First-principles data

We ran r²SCAN on an Pt atom dissolved interstitially in amorphous InGaZnO4 (for q = +4, averaged over cells with only the lowest-energy site of each counted) (remark: a learned potential made the glass) and found that its Bader charge of Pt is 1.54 e and its net spin moment is 0.0 μB.
We ran r²SCAN on an Pt atom dissolved interstitially in amorphous Ru37Ta37N26 (relaxed from the largest voids, site-averaged) (remark: a learned potential made the glass) and found that its Bader charge of Pt (at rest) is -1.26 e, its Bader volume of Pt (at rest) is 20.6 Å³, its magnetic moment of Pt (at rest) is 0 μB and its distance from Pt to its nearest atom (at rest) is 2.49 Å.